First-principles data

| Crystal | Symmetry | System | Method | Remark | Surface formation energy [J m⁻²] |
|---|---|---|---|---|---|
| Mg₃Ga (111) surface | Pm-3m | thickness t = 12.4 Å | PET-OMat-S (machine-learned potential) | - | 0.51 |
| Ba₂TaAs₃ (100) surface | Cmcm | thickness t = 6.4 Å | HISS | doubtful: it includes the strain energy of another functional's geometry | 0.61 |
| Ag₈In (100) surface | I4/mmm | thickness t = 17.3 Å | mBEEF | doubtful: it includes the strain energy of another functional's geometry | 0.76 |
| PdSe2 | Pa-3 | (001) surface, 9.3 Å film | DFT (r2SCAN) | - | 0.26 |